First-principles data

Compound & Symmetry & System & Functional & Remark & Result \\
\hline
amorphous InGaZnO4 with 6.9 OH per nm² & - & surface Zn atom (bonded to 4 O, and to Cl of the adsorbate; 3.4 Å below the adsorbate-free surface's top heavy atom) beside intact adsorbed SiCl4, coverage 0.86 per nm² & HSE06 ΔSCF on r²SCAN+rVV10 geometries & its lab check passed, but had no case like this; one small patch, and a learned potential made the glass; the surface is metastable, as it has a lower form; its calibration, in a metal, may not carry over; at best metastable, as a reacted form is lower & Zn 2p3/2 XPS binding energy referred to the vacuum level of the surface before adsorption and calibrated to a single measured peak 1026.22 eV \\
silicon-I & - & indium–oxygen complex (In$_{Si}$–O$_{i}$), charge 0, spin 1/2, about Cs symmetry, nucleus: Si with 1 O at 1.62 Å, 2 Si at 2.30 Å and 1 In at 2.65 Å, with the most spin & r²SCAN on HSE06 geometries & - & net unpaired spin inside the atomic Voronoi polyhedron 0.260 electrons \\
the reaction SiH2Cl* → SiHCl* + H* on Si-terminated NbSi2(10-12) & - & - & harmonic transition-state theory on optB88-vdW//rev-vdW-DF2 & the same calculation in rev-vdW-DF2 missed its lab check on barriers & log10 of the rate constant of the forward reaction in s⁻¹ at 200 °C 12.1; log10 of the rate constant of the forward reaction in s⁻¹ at 300 °C 12.3; log10 of the rate constant of the forward reaction in s⁻¹ at 400 °C 12.5; log10 of the site-normalized backward rate constant in s⁻¹ at unit coverages, 300 °C 8.5 \\
bare Cu(111) slab & - & reaction [C4H9N]H* + RuO4 → [C4H9N]ORuO2(OH)* at a full inhibitor layer of butylamine (bound by BuNH2 → C4H10N* + ½ H2; 6.1 per nm²), 1.48 nm² periodic slab model & rev-vdW-DF2//r²SCAN+rVV10 & not checked against measurements; an unconfirmed saddle & E$_{TS}$ relative to the separated reactants 0.54 eV \\
tantalum trialuminide (TaAl$_{3}$) & No. 139 & mode I cleavage on (110), D022 structure, cut between atomic planes 1.36 Å apart, with Al outermost on one side and Ta and Al on the other & RPBE on rescaled r²SCAN geometries & not checked against measurements & ideal work of separation to form two surfaces relaxed with (1×1) periodicity 2.86 J/m²; ideal work of separation W$_{sep}$ to create two unrelaxed surfaces 3.87 J/m²; rigid-block cohesive strength estimated at the separation of maximum traction in r2SCAN 27.6 GPa \\
amorphous HfO$_{2}$ surface with 6.7 F atoms per nm² & - & reaction SiMe3(NMe2) → SiMe3* + NMe2* (SiMe3(NMe2) = (dimethylamino)trimethylsilane), lateral cell area 1.19 nm², under 10 Pa of gas & transition-state theory on rev-vdW-DF2//r²SCAN+rVV10 & this method missed its lab check on sticking probabilities; a lower path may exist; one patch of a glass that a learned potential made; the product can fall back, so it assumes a further step that takes 1 s; the slab has a lower form; with estimated vibrations & log10 of the net rate per site in s⁻¹ at 150 °C, for this reaction in the absence of competing ones -6.3; log10 of the net rate per site in s⁻¹ at 250 °C, for this reaction in the absence of competing ones -7.2; log10 of the net rate per site in s⁻¹ at 350 °C, for this reaction in the absence of competing ones -8.6; log10 of the net rate per site in s⁻¹ at 450 °C, for this reaction in the absence of competing ones -9.6 \\
Al in place of one Si atom 5.1 Å below the Si-terminated C49-TiSi2(021) surface & - & axes a < c < b & rev-vdW-DF2 & this method missed its lab check on pure metals; the real surface would probably be partly covered by its own adatoms & Al-for-Si substitution energy vs. solid aluminum and silicon 0.16 eV \\
bare (110) face of Mo & - & one impact of a neutral 25 eV Ar atom, incidence: normal, impact parameters: 1.56 Å and 1.68 Å (two first-layer Mo atoms), slab temperature: 0 K, depth origin: topmost host atom, positive downward & r²SCAN molecular dynamics & one trajectory, not a mean & depth of the projectile at t = 1.2 fs -3.92 Å; depth of the projectile at t = 7.1 fs -3.27 Å; depth of the projectile at t = 13 fs -2.62 Å; depth of the projectile at t = 19 fs -1.97 Å; depth of the projectile at t = 25.3 fs -1.33 Å; depth of the projectile at t = 32.8 fs -0.70 Å \\
gaseous Mo(CO)3(PF3)⁺ & - & doublet, cation of: tricarbonyl(trifluorophosphine)molybdenum & ωB97M-V//ωB97X-D3(BJ) & - & electronic energy of the quartet relative to the doublet 0.26 eV \\
hydroxylated wz-ZnO(0001) with 5.6 bridging OH per nm² & - & reaction O-H* + GaCl3 → O-GaCl2* + HCl (first ligand exchange), 1.08 nm² simulation cell & transition-state theory on ωB97M-V//r²SCAN+rVV10 & r2SCAN+rVV10 missed its lab check on barriers; the polar slab has an unscreened field; the products lie above the transition state; the saddle may be that of another motion & log10 of the rate constant in s⁻¹ from an intermediate at 100 °C -11.7; log10 of the rate constant in s⁻¹ from an intermediate at 200 °C -6.2; log10 of the rate constant in s⁻¹ from an intermediate at 300 °C -2.6; log10 of the rate constant in s⁻¹ from an intermediate at 400 °C -0.1 \\
CH surface species on a Mo$_{5}$Si$_{3}$(110) slab with silicon termination & - & - & rev-vdW-DF2 & - & total net Bader charge summed over the adsorbate atoms -1.18 e; adsorbate-induced work function change, one adsorbate per 1.01 nm² -0.09 eV; highest harmonic vibrational frequency of the adsorbate 3017 cm⁻¹ \\
gaseous MgCl(OEt) & - & name: chloro(ethoxo)magnesium & ωB97M-V without VV10//ωB97X-D3(BJ) & - & net dipole moment 1.76 D \\